Simulation summary

Within r²SCAN+rVV10, diamond(111), with one H on each top C atom, after adsorbing 1.1 HF per nm² (0.88 nm² supercell) (remark: a rebuilt layer, which a real surface needn't reach; this coverage is unstable against its neighbours, or a lower structure was missed; this method missed its lab check on level shifts) is found to have a VBM of the upper half of the slab vs. vacuum of -4.25 eV and a LUMO energy of the top half of the slab with respect to the vacuum level of -0.59 eV.

initially bare rutile TiO2(110), after replacing 5.2 O per nm² by S (1.15 nm² supercell) was studied in r²SCAN+rVV10 (remark: sensitive to the slab's thickness), where its VBM of the upper half of the slab vs. vacuum equals -6.97 eV and its LUMO energy of the top half of the slab with respect to the vacuum level equals -5.61 eV.